First-principles data

Compound  Symmetry  Case  measured  Functional  Remark  Result
BeZnO2 (11-20)  P3m1  5.9 Å thin film  -  rSCAN  -  electron affinity 3.4 eV
MgCdZnS2O  Cmc21  -  -  PBE+D3(BJ)  -  hole mass (harmonic mean over directions) 0.659 m_e; energy of mixing from MgCdZnO3 and MgCdZnS3 in the Cmc21 structure -14.52 meV/atom
MgZnSc3AlO8  R3m  -  -  SevenNet-l3i5 (machine-learned potential)  -  volume 12 Å³/atom
Ga2AlBAs4 (11-20)  P3m1  9.6 Å thin film  -  PET-MAD-S 1.6 (machine-learned potential)  -  surface energy 0.5 J/m2
ordered W0.5Mo0.5Al5  P312  neutral W(Al) center (site 2 of 5), cell size N_atoms = 36  -  GGA-PBE  -  density of states within about 0.4 eV of the Fermi level 0.292 states/eV per atom
Li16TaNbP8O  R3  neutral V(Li) center (site 3 of 8), relative to the pure elements, supercell of 27 atoms  -  WC  doubtful: it includes the strain energy of another functional's geometry  defect formation energy 2.2 eV
stishovite (SiO2)  -  neutral V(Si) center, 24-atom simulation cell, Si-rich chemical potentials  -  LDA  doubtful: it includes the strain energy of another functional's geometry  defect formation energy 14.7 eV
Na3AlGeSe  Ima2  -  -  GGA-PBEsol  -  energy of formation -0.5 eV/atom
PtNi3Si4  Pm  -  -  GGA-PBEsol  -  density of states within about 0.4 eV of the Fermi level 0.303 states/eV per atom
HfZrSnSe6  -  neutral Hf(Zr) center in a sheet, cell size N_atoms = 36  -  HSE06@PBE  -  electron affinity 5.3 eV
Pt2Sn3 (0001)  P6_3/mmc  6.5 Å thin film  -  GGA-PBEsol  -  computed band gap 0.0 eV
GeBi2Te4  R3m  2D slab, thickness 1 layer  -  vdW-DF-C09  doubtful  ionization energy 4.7 eV
ordered HfSe1.5S0.5  -  2D slab  -  GGA-PBE  -  electron affinity 5.0 eV
Cu4OS (110)  P-43m  9.6 Å thin film  -  LAK  doubtful: it includes the strain energy of another functional's geometry  surface energy 0.8 J/m2
Pb4SSeTe2  Pmm2  neutral S-on-Se antisite, 32-atom cell, from the pure elements  -  PET-OMat-S (machine-learned potential)  -  defect formation energy 0.1 eV
Ga4PN3  P-43m  -  -  PET-OMAD-S (machine-learned potential)  -  energy of mixing from GaN and GaP in the F-43m structure 192.3 meV/atom
BiSbSe3  R3m  2D slab, 2 layers thick  -  PBE+D3(BJ)  -  computed smallest direct gap 0.419 eV
alpha-quartz GeO2  P3221  (0001) surface, 7.7 Å film  -  RPBE  -  electron affinity 5.6 eV
TaNbW2C4  P3m1  Bi substituting for Nb, 1 in 4  -  LAK  doubtful: it includes the strain energy of another functional's geometry  substitution energy 8.2 eV
AgCuAl2  P4mm  Li(Ag) center, 1 of 8 replaced  -  GGA-PBEsol  -  substitution energy -0.5 eV
In4AlAsP4  Cm  neutral Li(i) center, relative to the pure elements, supercell of 30 atoms  -  SCAN  doubtful: it includes the strain energy of another functional's geometry  defect formation energy 0.2 eV
LiCl (11-20)  P6_3mc  9.8 Å thin film  bulk LiCl (rock salt, Fm-3m): band gap = 9.4 eV (mostly low-temperature values)  GGA-PBE  -  computed band gap 5.9 eV
ScNbGa2 (110)  P4/mmm  6.1 Å thin film  -  PW91  doubtful: it includes the strain energy of another functional's geometry  surface energy 1.2 J/m2
wurtzite InP (10-10)  P6_3mc  14.4 Å thin film  InP (phase not stated): ionisation energy = 5.69 eV (photothreshold)  GGA-PBE  -  ionization energy 5.3 eV